Ti$_{3}$GaO (space group No. 63) | Meep, on r2SCAN | contrast of the mask's dense lines 94.7 % | mask's difference in best focus between two pitches 8.1 nm
Ba3In2P4 (space group C2/c) | r2SCAN+rVV10 | bulk modulus 46 GPa
Dy4P3 (space group R-3m) | phonons alone in r2SCAN, at 300 K | mean free path of electrons at 300 K in r2SCAN, with any correction for spin-orbit coupling 14.6 nm | phonon-limited resistivity at 300 K 28.47 μΩ cm
AlSb$_{3}$O$_{6}$ (space group No. 36) | r2SCANh | theoretical least direct gap 4.22 eV | theoretical band gap with spin-orbit coupling 4.13 eV | density 5.15 g/cm³ | energy above competing phases 186 meV/atom
stannite Ag$_{2}$CdGeSe$_{4}$ | HSE06 | theoretical least direct gap 0.88 eV | density 5.58 g/cm³ | energy above competing phases -2 meV/atom
SrCuGe (space group P-6m2), (11-22) surface | r2SCAN | work function 3.4 eV
lanthanum oxysulfate (La$_{2}$O$_{2}$(SO$_{4}$)) (space group No. 15) | r2SCANh | net moment 0.0 μB/atom
Zr$_{4}$C$_{2}$O (space group No. 12) | r2SCAN | energy of formation -1.4 eV/atom